Calculated properties

1. SrNbAsO6 (space group P312): r2SCAN meta-GGA dE_g/dP 15.2 meV/GPa, theoretical band gap volume deformation potential -1.49 eV, theoretical direct-gap volume deformation potential aV -0.65 eV, incompressibility K 98.0 GPa
2. CrPO4 (chromium orthophosphate) (space group Pnma): r2SCAN+U dE_g/dP 30.6 meV/GPa, theoretical band gap volume deformation potential -2.75 eV, theoretical direct-gap volume deformation potential aV -2.43 eV, relative change in magnetic moment per unit volumetric strain, (dM/M)/(dV/V) 0.03, incompressibility K 89.9 GPa
3. Cd2Ge3O8 (space group C2/m): r2SCAN meta-GGA dE_g/dP 45.9 meV/GPa, theoretical band gap volume deformation potential -7.47 eV, theoretical direct-gap volume deformation potential aV -7.19 eV, incompressibility K 163 GPa
4. KSnF3 (potassium trifluorostannate(II)) (space group P-1): r2SCAN meta-GGA dE_g/dP -197 meV/GPa, theoretical band gap volume deformation potential 3.65 eV, theoretical direct-gap volume deformation potential aV 3.40 eV, incompressibility K 18.5 GPa
5. Sr5V3O12Cl (space group P63/m): r2SCAN meta-GGA dE_g/dP 10.0 meV/GPa, theoretical band gap volume deformation potential -0.58 eV, theoretical direct-gap volume deformation potential aV -0.04 eV, incompressibility K 57.4 GPa
6. Rb3PtH5 (space group P4/mbm): r2SCAN meta-GGA dE_g/dP -79.5 meV/GPa, theoretical band gap volume deformation potential 1.32 eV, theoretical direct-gap volume deformation potential aV 0.94 eV, incompressibility K 16.6 GPa
7. La2ZnSe4 (space group Fd-3m): r2SCAN+rVV10 dE_g/dP -24.4 meV/GPa, theoretical band gap volume deformation potential 1.36 eV, theoretical direct-gap volume deformation potential aV 1.36 eV, incompressibility K 55.5 GPa
8. Ca3SbTe (space group Cmce): r2SCAN+rVV10 dE_g/dP -24.0 meV/GPa, theoretical band gap volume deformation potential 0.89 eV, theoretical direct-gap volume deformation potential aV 0.31 eV, incompressibility K 37.3 GPa
9. Gd2TiO5 (space group Pnma): r2SCAN meta-GGA dE_g/dP 6.2 meV/GPa, theoretical band gap volume deformation potential -0.87 eV, theoretical direct-gap volume deformation potential aV -0.92 eV, relative change in magnetic moment per unit volumetric strain, (dM/M)/(dV/V) 0.02, incompressibility K 141 GPa
10. TlGaTe2 (thallium gallium ditelluride) (space group I4/mcm): r2SCAN+rVV10 dE_g/dP -176 meV/GPa, theoretical band gap volume deformation potential 5.04 eV, theoretical direct-gap volume deformation potential aV 3.42 eV, incompressibility K 28.6 GPa
11. Ag2Sc2HfS6 (space group P-31m): r2SCAN meta-GGA dE_g/dP -60.9 meV/GPa, theoretical band gap volume deformation potential 3.96 eV, theoretical direct-gap volume deformation potential aV 3.25 eV, incompressibility K 65.1 GPa
12. InAlS3 (space group Cmc21): r2SCAN+rVV10 dE_g/dP -88.6 meV/GPa, theoretical band gap volume deformation potential 3.36 eV, theoretical direct-gap volume deformation potential aV 1.66 eV, incompressibility K 37.9 GPa
13. SiPN3 (space group Cc): r2SCAN meta-GGA dE_g/dP 59.7 meV/GPa, theoretical band gap volume deformation potential -8.59 eV, incompressibility K 144 GPa
14. Ba4Tb2Cd3S10 (space group Cmc2_1): r2SCAN+rVV10 (remark: 4f levels left out) dE_g/dP -69.1 meV/GPa, theoretical band gap volume deformation potential 3.59 eV, theoretical direct-gap volume deformation potential aV 2.25 eV, incompressibility K 52.0 GPa
15. Ba3Sr4(BO3)3F5 (space group P6_3mc): r2SCAN meta-GGA dE_g/dP 24.7 meV/GPa, theoretical band gap volume deformation potential -1.86 eV, theoretical direct-gap volume deformation potential aV -1.97 eV, incompressibility K 75.5 GPa
16. C15H16N2 (space group P-1): r2SCAN+rVV10 dE_g/dP -80.8 meV/GPa, theoretical band gap volume deformation potential 0.90 eV, theoretical direct-gap volume deformation potential aV 0.79 eV, incompressibility K 11.2 GPa
17. C20H25NO5 (space group P1): r2SCAN+rVV10 dE_g/dP -48.6 meV/GPa, theoretical band gap volume deformation potential 0.58 eV, theoretical direct-gap volume deformation potential aV 0.91 eV, incompressibility K 12.0 GPa
18. C40H26Br2 (space group C2): r2SCAN+rVV10 dE_g/dP -120 meV/GPa, theoretical band gap volume deformation potential 1.27 eV, theoretical direct-gap volume deformation potential aV 0.59 eV, incompressibility K 10.5 GPa
19. C11H9FN2O2 (space group P-1): r2SCAN+rVV10 dE_g/dP -96.3 meV/GPa, theoretical band gap volume deformation potential 1.46 eV, theoretical direct-gap volume deformation potential aV 1.46 eV, incompressibility K 15.2 GPa
20. AuC3NH5Cl (space group P2_1/m): r2SCAN+rVV10 dE_g/dP -248 meV/GPa, theoretical band gap volume deformation potential 3.10 eV, theoretical direct-gap volume deformation potential aV 2.67 eV, incompressibility K 12.5 GPa
21. ordered Mg0.5Cd0.5SnP2 (space group I-4): r2SCAN+rVV10 dE_g/dP 81.7 meV/GPa, theoretical band gap volume deformation potential -5.39 eV, theoretical direct-gap volume deformation potential aV -5.39 eV, incompressibility K 65.9 GPa
22. C7H8Br2 (space group P-1): r2SCAN+rVV10 dE_g/dP -82.3 meV/GPa, theoretical band gap volume deformation potential 0.80 eV, theoretical direct-gap volume deformation potential aV 0.20 eV, incompressibility K 9.8 GPa
23. ScAl3C3 (space group P63/mmc): r2SCAN meta-GGA dE_g/dP -6.2 meV/GPa, theoretical band gap volume deformation potential 1.10 eV, theoretical direct-gap volume deformation potential aV 0.19 eV, incompressibility K 176 GPa
24. Na2Ba4W2O11 (space group Amm2): r2SCAN meta-GGA dE_g/dP -5.1 meV/GPa, theoretical band gap volume deformation potential 0.38 eV, theoretical direct-gap volume deformation potential aV -0.70 eV, incompressibility K 74.6 GPa